r2SCAN meta-GGA gives HfZrO4(213) in I-4m2 a surface energy of 1.32 J/m2.
r2SCAN meta-GGA gives Y4ON3 in P4/mmm a bulk modulus of 169 GPa.
r2SCAN meta-GGA gives gamma′-V2O5 in Pnma a net magnetic moment of 0.00 μB/atom.
r2SCAN+U gives KAg23Ni7InF48 in P-1 a largest atomic moment of 1.68 μB, a magnetisation of 0.07 T, a size of the spin polarisation at Fermi level of 92 % and a lead of parallel spins over the best other order of 12 meV per magnetic atom.
In experiments on RbCuZnS2 (tetragonal, I4/mmm), the density is 4.34 g/cm³ (X-ray density). r2SCAN+rVV10 gives RbCuZnS2 in I-4m2 a density of 4.51 g/cm³, an energy above competing phases of 11 meV/atom and a cohesive energy of 3.48 eV/atom.
r2SCAN meta-GGA gives TiNi12Zn3(111) in Im-3m a surface energy of 2.06 J/m2.
r2SCAN+rVV10 gives Ga38As33(001) in P-4m2 a surface energy of 0.76 J/m2.
r2SCAN meta-GGA predicts that KSrZnSiC6 in P-6m2 has a density of 3.08 g/cm³, an energy above competing phases of 36 meV/atom, a cohesive energy of 5.60 eV/atom and a states at Fermi level of 0.22 per eV per atom.
r2SCAN meta-GGA predicts that NaAg16Hg6RuSi8O32 in C2 (remark: the magnetic order is undecided) has a largest atomic moment of 1.72 μB, a magnetisation of 0.04 T and a lead of parallel spins over the best other order of 0.0 meV per magnetic atom.
r2SCAN+rVV10 predicts that PdSc2Te2 in I4/mmm has a formation energy of -1.03 eV/atom.
r2SCAN meta-GGA gives Au3GaAl8 in I4/mmm a formation energy of -0.37 eV/atom.
r2SCAN meta-GGA gives H at an interstitial site in Y7NiPd2 in Cmc2_1 a binding energy of one added H atom of 1.01 eV, a volume that one added H atom takes up of 1.7 Å³ and a change of the cell's net moment with one H atom added of -1.06 μB.